Simulation summary

Bis(ethylcyclopentadienyl)ruthenium adsorbed on a full inhibitor layer of (3-aminopropyl)triethoxysilane (bound by APTES + H* → SiC7H18NO2* + C2H6O; 1.4 per nm²) on a-SiO2 with an OH site density of 4.1 sites/nm² (at a gas pressure of 10 Pa, in a 1.45 nm² simulation cell) was studied in transition-state theory on rev-vdW-DF2//r2SCAN+rVV10 (remark: not checked against measurements; one patch of a glass that a learned potential made; the slab has a lower form; with estimated vibrations), where its log10 of the equilibrium fractional coverage by the intact molecule, ignoring reactions (250 °C) equals -7.7.
Within transition-state theory on r2SCAN+rVV10, (cyclopentadienyl)trimethoxohafnium adsorbed on non-crystalline Si3N4 with 4.3 surface NH2 and 4.3 surface NH per square nanometer (at a gas pressure of 10 Pa, in a 1.16 nm² simulation cell) (remark: not checked against measurements; one patch of a glass that a learned potential made; the slab has a lower form) is found to have a log10 of the equilibrium fractional coverage by the intact molecule, ignoring reactions (250 °C) of -7.1.
Within transition-state theory on r2SCAN+rVV10, (cyclopentadienyl)tris(dimethylamido)hafnium adsorbed on a full inhibitor layer of benzenethiol (bound by PhSH → C6H5* + S* + ½ H2; 2.0 per nm²) on bare W(110) (1.48 nm² cell, gas at 10 Pa) (remark: not checked against measurements; with estimated vibrations) is found to have a log10 of the equilibrium fractional coverage by the intact molecule, ignoring reactions (250 °C) of -6.1.
Bis(ethylcyclopentadienyl)ruthenium adsorbed on a full inhibitor layer of thiophene (bound by thiophene → C4H4S*; 2.5 per nm²) on clean Ru(0001) (at a gas pressure of 10 Pa, in a 1.57 nm² simulation cell) was studied in transition-state theory on rev-vdW-DF2//r2SCAN+rVV10 (remark: not checked against measurements; with estimated vibrations), where its log10 of the equilibrium fractional coverage by the intact molecule, ignoring reactions (250 °C) equals -6.8.